* CsTl2NbTe4 [I-42m], (001) facet, 18.0-Å-thick slab: r2SCAN+D3(BJ) ionization potential (IP) 5.4 eV